DFT results

According to DFT-HSE06, the (10-10) surface of Sc3Pd2Ni [P-3m1] (11.8 Å film) (remark: doubtful: it includes the strain energy of another functional's geometry) has a surface energy of 1.4 J/m².
According to DFT-r2SCAN, the (100) surface of BaMgGa3 [I-4m2] (11.3 Å film) has a surface energy of 0.8 J/m².
At the PET-OMat-S (machine-learned potential) level, the (11-20) surface of Li2MgZnN2 [R3m] (6.9 Å film) shows a surface energy of 1.0 J/m².
At the DFT-r2SCAN level, the (110) surface of Ca3SnSe4 [P4/mmm] (8.8 Å film) shows a surface energy of 0.4 J/m².
According to r2SCAN+rVV10+SOC, the (001) surface of HfCoSi [Pnma] (7.0 Å film) (remark: doubtful: it includes the strain energy of another functional's geometry) has a surface energy of 3.1 J/m².
According to DFT-HSE06, the (11$\bar{2}$0) surface of YbPt$_2$B [#180] (6.2 Å film) (remark: doubtful: it includes the strain energy of another functional's geometry) has a surface energy of 1.5 J/m².
According to DFT-HSE06, the (010) surface of HgZnS2 [Pna21] (7.9 Å film) has a surface energy of 0.3 J/m².
According to MACE-MPA-0 (machine-learned potential), the (10$\bar{1}$0) surface of CaZnIn [#189] (12.6 Å film) has a surface energy of 0.7 J/m².
According to PET-OMat-S (machine-learned potential), the (110) surface of Sc$_2$FeIn [#123] (4.5 Å film) has a surface energy of 1.1 J/m².
According to DFT-PBEsol, the (110) surface of Ti$_2$Ru$_3$Ni$_2$Al$_3$ [#99] (4.3 Å film) has a surface energy of 2.3 J/m².
At the N12 level, the (11-20) surface of NiCu2Al [R3m] (7.9 Å film) (remark: doubtful: it includes the strain energy of another functional's geometry) shows a surface energy of 1.7 J/m².
At the PET-OMAD-S (machine-learned potential) level, the (010) surface of Hf$_2$TiMoN$_2$ [#38] (3.7 Å film) shows a surface energy of 2.4 J/m².
At the SOGGA level, the (11$\bar{2}$0) surface of YZnAsO [#166] (3.9 Å film) (remark: doubtful: it includes the strain energy of another functional's geometry) shows a surface energy of 0.8 J/m².
According to r2SCAN+SOC, the (11$\bar{2}$0) surface of Co$_2$AuCuSn$_4$ [#164] (10.1 Å film) (remark: doubtful: it includes the strain energy of another functional's geometry) has a surface energy of 1.2 J/m².
At the DFT-r2SCAN level, the (010) surface of Hf$_4$Zr$_2$CN$_5$ [#12] (9.6 Å film) shows a surface energy of 3.0 J/m².
At the PET-OMat-S (machine-learned potential) level, the (0001) surface of Nb$_2$Co$_3$Zn$_2$ [#166] (6.3 Å film) shows a surface energy of 1.1 J/m².